First-principles data

largely disordered Al$_3$Zr gate electrode on a-HfO$_2$, interfacial oxygen 2 nm⁻² by r2SCAN (remark: a learned potential made the glass; this method failed its lab check) => effective work function 3.517 eV
I-42d ZnSnP2(110) on P-4m2 AlInAs2(112) [zincblende (110)], fit 4 by HSE06 (remark: not checked against measurements) => valence offset (film less substrate) -0.19 eV, conduction offset (film less substrate) 0.12 eV
AlGaN (Al content 31.25%)/AlGaN (Al content 43.75%) heterostructure grown on GaN(0001) by HSE06 + spin-orbit coupling => electron barrier from the first layer into the second 0.167 eV, computed first layer's gap 3.795 eV, computed second layer's gap 4.003 eV
K(110) coating on CeO$_2$(111) by r2SCAN+rVV10 => spacing 1.64 Å
a-Ba$_{0.7}$Sr$_{0.3}$O gate dielectric on 4H-SiC by dielectric-dependent PBE0 (remark: a learned potential made the glass) => computed insulator gap 3.626 eV
AlGaAs$_2$(112) (P$\bar{4}$m2) [zincblende (110)] with a ZnSnAs$_2$(110) (I$\bar{4}$2d) overlayer, lattice match 3 by r2SCAN+rVV10 with HSE06 band edges (remark: not checked against measurements) => valence offset (film less substrate) 0.38 eV, conduction offset (film less substrate) -0.73 eV
crystalline MoAlN$_2$ gate electrode on a-Al$_2$O$_3$ by r2SCAN (remark: a learned potential made the glass; this method failed its lab check) => effective work function 3.394 eV
R-3m Sb2Te3(0001) on Pca21 HfO2(100) by r2SCAN+rVV10 => work of separation 0.35 J/m², shortest distance across 3.20 Å, interface dipole -0.45 eV
amorphous SiO2/largely crystalline HfO2 with an oxide layer of 50% Ba and 50% Pa by r2SCAN (remark: a learned potential made the glass) => threshold shift -0.665 V, added thickness 3.211 Å, energy per cation from its crystalline oxide -0.834 eV
Y$_5$Ge$_3$(0001) (P6$_3$/mcm) on GeSb$_2$Te$_4$(0001) (R$\bar{3}$m) by r2SCAN+rVV10 => shortest distance across 2.95 Å, interface dipole -2.18 eV
Cu(001) coating on RhSi(001) by r2SCAN+rVV10 => work of separation 2.89 J/m², work of adhesion (at most twice the metal's surface energy) 2.89 J/m², contact angle 64 degrees, spacing 1.76 Å
PdIn on AlGaN2(10-10) by r2SCAN with HSE06 band edges (remark: this method failed its lab check) => electron barrier 2.21 eV, hole barrier 1.98 eV
InP/In$_{0.5625}$Al$_{0.4375}$As$_{0.8125}$P$_{0.1875}$ heterostructure grown on InP(001) by HSE06 + spin-orbit coupling => electron barrier from the first layer into the second 0.219 eV, hole barrier from the first layer into the second -0.154 eV, computed first layer's gap 1.384 eV, computed second layer's gap 1.449 eV
CoSn$_2$(101) (I4/mcm) contact to BaCu$_2$S$_2$(001) (Pnma) by r2SCAN+rVV10 with HSE06 band edges (remark: this method failed a lab check: a barrier's change between two metals on one substrate) => electron barrier 1.25 eV, hole barrier 0.78 eV
LuNiSb(110) (F$\bar{4}$3m) on MgB$_7$(011) (Imma) by r2SCAN+rVV10 => work of separation 2.59 J/m², shortest distance across 2.05 Å, interface dipole -1.15 eV
MgS0.625Se0.25Te0.125/Hg0.0625Mg0.9375Se on InP(110) by HSE06 + spin-orbit coupling => electron barrier from the first layer into the second -0.177 eV, hole barrier from the first layer into the second 0.196 eV, computed first layer's gap 3.112 eV, computed second layer's gap 3.131 eV
Ta gate electrode on a-HfSiO$_4$ by r2SCAN (remark: a learned potential made the glass) => work function of the parted electrode 3.674 eV, unrelaxed work of separation 2.669 J/m²
a-La$_{0.9}$Sc$_{0.1}$O$_{1.5}$ gate dielectric on Ga$_2$AsP by r2SCAN (remark: a learned potential made the glass; this method failed its lab check) => insulator density 5.785 g/cm³, insulator's optical permittivity 4.140
Sb(0001) (R$\bar{3}$m) on Ta$_3$AlC$_2$(0001) (P6$_3$/mmc) by r2SCAN+rVV10 => work of separation 2.14 J/m², shortest distance across 2.71 Å, contact potential -1.04 eV
Nb(110) contact to PtS$_2$ monolayer by r2SCAN+rVV10 (remark: the sheet didn't stay whole) => unrelaxed work of separation 5.440 J/m², spacing 1.817 Å, work function of the contact 4.715 eV, change of vacuum level on adding the sheet 0.907 eV
TiPtGe(110) (F$\bar{4}$3m) with a TlBiS$_2$(10$\bar{1}$4) (R$\bar{3}$m) overlayer by r2SCAN+rVV10 with HSE06 band edges => valence offset (film less substrate) 0.28 eV
K(110) coating on LaScO$_3$(100) by r2SCAN+rVV10 with HSE06 band edges => electron barrier 1.42 eV
InGaO$_3$(11$\bar{2}$0) (P6$_3$/mmc) with an AlAs(110) (F$\bar{4}$3m) overlayer by r2SCAN+rVV10 with HSE06 band edges => valence offset (film less substrate) 2.83 eV, conduction offset (film less substrate) 1.51 eV
P-6m2 ZrTe(11-20) on R-3m AgInO2(11-20) by r2SCAN+rVV10 with HSE06 band edges (remark: this method failed a lab check: a barrier's change between two metals on one substrate) => electron barrier -0.10 eV, hole barrier 1.72 eV
Hf$_3$Ti gate electrode on a-HfO$_2$ by r2SCAN (remark: a learned potential made the glass) => work function of the parted electrode 3.534 eV, unrelaxed work of separation 4.137 J/m²
Cu(100) (Fm$\bar{3}$m) contact to MgSe$_2$(100) (Pa$\bar{3}$) by r2SCAN+rVV10 with HSE06 band edges (remark: this method failed a lab check: a barrier's change between two metals on one substrate) => electron barrier 1.37 eV, hole barrier 1.29 eV
MoB(001) (I4$_1$/amd) on SiS$_2$(010) (Ibam) by r2SCAN+rVV10 (remark: this method failed a lab check: work of separation) => work of separation 0.75 J/m²
LaPd$_5$ on an O-terminated diamond(100) substrate by r2SCAN with HSE06 band edges (remark: this method failed its lab check) => electron barrier 3.57 eV, hole barrier 1.72 eV
RhSi on a ZnO(000$\bar{1}$) substrate by r2SCAN => interface energy 0.07 J/m²
a-Si$_{0.8}$Ge$_{0.2}$O$_2$ gate dielectric on 4H-SiC by dielectric-dependent PBE0 (remark: a learned potential made the glass) => computed insulator gap 8.888 eV
Hf$_3$AlN(001) (Cmcm) on Ti$_3$Al(0001) (P6$_3$/mmc) by r2SCAN+rVV10 => work of separation 3.50 J/m², shortest distance across 2.58 Å, contact potential -0.35 eV
CoSi$_2$ on an α-Ga$_2$O$_3$(11$\bar{2}$0) substrate by r2SCAN with HSE06 band edges (remark: this method failed its lab check) => electron barrier 0.16 eV, hole barrier 4.46 eV